LaAl4 (I4/mmm, no. 139) by r2SCAN meta-GGA → formation energy from the elements -0.38 eV/atom [expt.: LaAl4 (β'): formation enthalpy = -176 kJ/mol, or -0.365 eV/atom]
LiBiSi2O6 (C2/c, no. 15) by r2SCAN meta-GGA → formation energy from the elements -2.47 eV/atom
Ni6GeSi (P4/mmm) by r2SCAN meta-GGA → formation energy from the elements -0.34 eV/atom
Pd2Bi (I4/mmm) by DFT (PBEsol) → formation energy from the elements -0.26 eV/atom
Ag32Sn7MoSe32 (Cm, no. 8) by r²SCAN+rVV10 → formation energy from the elements -0.19 eV/atom
ordered CdTe0.5Se0.25S0.25 (I-42m, no. 121) by r²SCAN+rVV10 → formation energy from the elements -0.61 eV/atom
Sr3Au2 (R-3, no. 148) by r2SCAN meta-GGA → formation energy from the elements -0.69 eV/atom
Bi6TeO12 (R-3, no. 148) by r2SCAN meta-GGA → formation energy from the elements -1.28 eV/atom
Sc3Cu2Ag (P4/mmm, no. 123) by r²SCAN+rVV10 → formation energy from the elements -0.26 eV/atom
Ca2Ni7P4 (Pmn21) by r²SCAN+rVV10 → formation energy from the elements -0.80 eV/atom
Zn2TaN3 (Cmc21) by r²SCAN+rVV10 → formation energy from the elements -0.72 eV/atom
DyMo4Tc2Se8 (P-1, no. 2) by r2SCAN meta-GGA → formation energy from the elements -0.81 eV/atom
Hf36F (P-3m1, no. 164), spin-unpolarized by r2SCAN meta-GGA → formation energy from the elements -0.10 eV/atom
Mg3Ni3MnO8 (R-3m, no. 166) by r²SCAN+U → formation energy from the elements -2.11 eV/atom
ordered PbHf0.5Ti0.5O3 (I4mm, no. 107) by r²SCAN+U → formation energy from the elements -2.69 eV/atom
Ba3La8PtF32 (P1, no. 1) by PBE0 → formation energy from the elements -4.06 eV/atom